Calculated properties

With r²SCAN+rVV10, we obtain for the reaction SiH4(g) + Cl* → H* + SiH3Cl(g) (exchange with a surface group; the two bonds swap partners) at a surface Si atom on chlorine-covered silicon (001)-2×1 surface with a single subsurface phosphorus atom immediately under the reacting site (A = 2.36 nm² per surface cell) a length of the new H-Si bond in the product of 1.49 Å.
With RPBE//rev-vdW-DF2, we obtain for AlH2Cl* dissociation to AlH2* + Cl* on the RhAl(110) surface exposing both Al and Rh (remark: this method puts whole depositions too far uphill) a reaction energy (each species adsorbed separately) of 0.82 eV.
Calculations on tricarbonyl(trimethylenemethane)ruthenium adsorbed on a full inhibitor layer of ethanol (bound by EtOH + OH* → C2H5O* + H2O; 4.7 per nm²) on amorphous Ta2O5 surface with an OH density of 4.7 nm⁻² (A = 1.27 nm² per cell) with transition-state theory on r²SCAN+rVV10 (remark: not checked against measurements; one patch of a glass that a learned potential made; the slab has a lower form; with estimated vibrations) yield a log10 of the rate constant of molecular desorption in s⁻¹ (150 °C) of 12.6.
Calculations on an N atom (bonded to 2 Si and Ge; one of 2 alike) of gaseous bis(bis(trimethylsilyl)amido)germanium (Ge(hmds)2) (molecule in vacuo) with r²SCAN on r²SCAN+rVV10 geometries yield a Bader charge of N (ground state) of -2.07 e and a Bader charge of N (with the core hole, counting its charge) of -1.61 e.